Simulation summary

Within DFT-HSE06, N_O + H near the interface of amorphous Al2O3 on amorphous InGaZn4O7 (in the amorphous InGaZn4O7, 2.2 Å away from interface 1) (remark: one site in one model; the glass itself may hold the carrier; the passivant doesn't stay bonded at the defect; includes a wider rearrangement of the stack; an unsure charge correction; its depth differs with its charge; this method missed its lab check) is found to have a (+6/+5) charge transition level above the VBM of amorphous InGaZn4O7 of 0.97 eV.